Calculated properties

At the r2SCAN+rVV10 level, a sheet of SnPtS4 [C2/m] (2 layers) shows a valence band maximum below the vacuum level of 6.3 eV. At the DFT (PBE) level, a neutral Mn-on-Te antisite defect in MnZr6Te2 [P31m] (27-atom supercell) shows a DOS within ~0.4 eV of E_F of 1.005 states/eV per atom, a spin polarization near the Fermi level of -7.73 %, a net spin magnetisation per cell of 6.891 μB and a largest local spin magnetic moment μ_spin of 3.248 μB. At the r2SCAN meta-GGA level, a nanosheet of PtPdSe2S2 shows an electron affinity of 4.1 eV. According to PBE+D3, Li4GeSiS6 [Cm] (remark: doubtful: it includes the strain energy of another functional's geometry) has an E_f of -1.1 eV per atom. At the DFT (PBEsol) level, Te substituting for As in In5PAs4 [I-4] (8.33% Te) shows a lattice parameter along the a axis of 9.632 Å, a c-axis lattice parameter of 6.101 Å, an average distance from the dopant site to its 4 nearest neighbors of 2.882 Å and a change in average atomic volume of 2.503 %. At the r2SCAN meta-GGA level, a Zr substitutional on Ti (site 1 of 4) in Ti2SiGe [P2_1/m] (1-in-16 replacement) shows a DOS within ~0.4 eV of E_F of 0.414 states/eV per atom. At the DFT (PBE) level, an In substitutional on Zn in 2H-zinc(II) selenide (1-in-18 replacement) (remark: doubtful) shows a net spin magnetisation per cell of 0.325 μB and a largest local spin magnetic moment μ_spin of 0.133 μB. At the PET-MAD-S 1.6 (machine-learned potential) level, a neutral missing Se atom (site 2 of 5) in ZnHg4Se5 [Cm] (supercell size: 30 atoms, reference: pure elements) shows an E_f of 1.6 eV. At the DFT (PBE) level, the Nb2CN(11-20) surface [P3m1] (4.9 Å thin film) shows a specific surface energy of 1.3 J m-2. At the DFT (PBE) level, a thin film exposing the (110) face of indium(III) antimonide (InSb) (~9 Å thick) shows an electron affinity of 3.9 eV. According to r2SCAN meta-GGA, a La substitutional on Ce in SnAuCe [P6_3mc] (x_La = 25%) has a DOS within ~0.4 eV of E_F of 0.447 states/eV per atom, a spin polarization near the Fermi level of 68.69 %, a net spin magnetisation per cell of 3.119 μB and a largest local spin magnetic moment μ_spin of 1.024 μB. According to DFT (PBE), TaHfS2Te2 [P2/m] has a DOS within ~0.2 eV of E_F of 0.468 states/eV per atom. At the DFT (PBE) level, Ge2SSe [P2_1/m] (remark: doubtful: it includes the strain energy of another functional's geometry) shows an E_f of -0.2 eV per atom. At the PET-OMat-S+D3(BJ) (machine-learned potential) level, the In2PSb(11-20) surface [P3m1] (8.9 Å thin film) shows a specific surface energy of 0.5 J m-2. According to DFT (PBEsol), the AlGaSb2(010) surface [Cm] (5.5 Å thin film) has a workfunction of 4.3 eV. At the r2SCAN meta-GGA level, L10 NiFe [P4/mmm] shows a DOS within ~0.4 eV of E_F of 0.605 states/eV per atom, a spin polarization near the Fermi level of -57.75 % and a largest local spin magnetic moment μ_spin of 2.922 μB. Measurements on Fe0.5Ni0.5 (alloy, Fm-3m) find an ordered moment of 2.54 μB (single crystal, for Fe, 300 K, disordered, neutron scattering). According to HSE06 hybrid DFT, Sn2SSe [Pmn2_1] has a computed lowest direct bandgap of 1.481 eV. According to r2SCAN+D3(BJ), MoTeSe [C2/m] has a lattice parameter along the a axis of 28.00 Å, a lattice constant b of 3.414 Å, a c-axis lattice parameter of 5.896 Å, a D_calc of 7.240 g/cm^3, a mean nearest-neighbor separation of 2.590 Å and an angle between the a and c axes of the conventional cell of 99.92 deg. According to r2SCAN meta-GGA, neutral O in an interstitial position in TiSiC2 [P3m1] (supercell size: 36 atoms, reference: pure elements) (remark: doubtful: it includes the strain energy of another functional's geometry) has an E_f of -1.6 eV. At the DFT (PBE) level, a neutral Hf-on-Zr antisite defect in Zr2HfN3 [I4/mmm] (30-atom supercell) shows an average nearest-neighbor outward relaxation at the defect site of -0.036 Å and a maximum host-atom displacement Δr_max of 0.043 Å. According to DFT (PBEsol), the Si2CGe(110) surface [Pmn2_1] (9.2 Å thin film) has a specific surface energy of 1.5 J m-2. According to DFT-LDA, a neutral missing Ti atom in a sheet of TiZr2Se6 (supercell size: 36 atoms, reference: pure elements) (remark: doubtful: it includes the strain energy of another functional's geometry) has an E_f of 6.4 eV. According to revPBE, the AlNb4Te8(001) surface [F-43m] (5.6 Å thin film) has a DOS within ~0.2 eV of E_F of 0.968 states/eV per atom. At the DFT (PBEsol) level, the perovskite barium zirconium sulfide(100) surface [Pnma] (7.1 Å thin film) shows a valence band maximum below the vacuum level of 6.0 eV.